Simulation summary

* Mo3 Se5 Te1 in Cm: HSE06@PBE computed bandgap energy 1.26 eV
* (11-20)-oriented Al1 As1 Ga1 Sb1 surface in P3m1, t<sub>film</sub> = 8.5 Å: PET-MAD-S 1.6 (machine-learned potential) specific surface energy 0.52 J m⁻²
* Hf<sub>3</sub>CoPd<sub>2</sub>Ge<sub>3</sub> (hafnium cobalt palladium germanide) in Amm2: LDA density of states N(E) averaged over approximately E<sub>F</sub> ± 0.2 eV 0.591 states/eV per atom
* C1 Hf2 Si1 in Pmn2<sub>1</sub>: PBEsol heat of formation -0.53 eV per atom
* N2 Pb1 Si1 in P3m1, freestanding sheet, 3-layer stack: PBE+D3(BJ) (remark: doubtful) E<sub>vac</sub> − E<sub>F</sub> 5.86 eV
* Zr2TiSe6 in C2/m: r²SCAN+rVV10 computed minimum direct energy gap 0.409 eV
* (001)-oriented rutile-type SiO<sub>2</sub> surface, t<sub>film</sub> = 5.4 Å: HSE06@PBE E<sub>vac</sub> − E<sub>CBM</sub> 3.24 eV; vs experimental value: SiO2 (amorphous): electron affinity 0.9 eV (298 K)
* beta-Ge<sub>3</sub>N<sub>4</sub>, C replacing N (site 1 of 2), 1 out of 16: PBE computed maximum gap around the Fermi energy 0.915 eV, computed energy gap between occupied and unoccupied states 0.649 eV
* Zr<sub>3</sub>VO<sub>8</sub> (zirconium vanadium oxide) in Immm, (001) face, t<sub>film</sub> = 6.8 Å: PBE E<sub>vac</sub> − E<sub>CBM</sub> 4.29 eV
* Hf<sub>2</sub>ZrTiO<sub>8</sub> (hafnium zirconium titanium oxide) in I-4: PBEsol0 computed bandgap energy 5.85 eV
* In2GaN3 in Cmc21, (100) surface, 15.6 Å film: HSE06@PBE computed bandgap energy 1.20 eV
* (110)-oriented Ge1 Mo1 Si1 surface in I4mm, t<sub>film</sub> = 11.5 Å: rSCAN E<sub>vac</sub> − E<sub>F</sub> 4.23 eV
* α-Ga2O3 in R-3c, (0001) surface, 9.0 Å film: r²SCAN E<sub>vac</sub> − E<sub>CBM</sub> 3.54 eV; vs experimental value: Ga2O3 (C2/m): electron affinity 4 eV (approximate)
* InScCdO<sub>4</sub> (indium scandium cadmium oxide) in R3m, Cl replacing O (next to 3 Sc), 1 out of 16: LAK total spin magnetic moment of the cell 0.906 μB, maximum local spin moment 0.165 μB
* MgZnSe<sub>2</sub> (magnesium zinc selenide) in P3m1, (11-20) face, t<sub>film</sub> = 8.2 Å: GLLB-SC computed bandgap energy 4.32 eV
* Ba1 O6 Sb2 in P-31m: HSE06 computed maximum gap around the Fermi energy 4.476 eV, computed energy gap between occupied and unoccupied states 4.476 eV